CaSrSb (I4/mmm)
functional: HSE12s
computed bandgap energy: 0.00 eV